Calculated properties

Calculations on Ti3Ta2NbGe4 [Amm2] with DFT-PBEsol yield a V/N of 15.9 Å^3/atom.
Calculations on ordered RuSi0.125Ge0.875 [#146] with N12 (remark: doubtful: it includes the strain energy of another functional's geometry) yield a mixing enthalpy with respect to P213 RuSi and P213 RuGe of 4.249 meV atom⁻¹.
Calculations on Ba6NiAu(10-10) surface [#163] (13.3 Å film) with MS1 (remark: doubtful: it includes the strain energy of another functional's geometry) yield a specific surface energy of 0.34 J m-2.
With hybrid DFT (HSE06), we obtain for As substituting for N in Sc3InN2 [P63/mmc] (1 in 12) a substitution energy of 3.11 eV.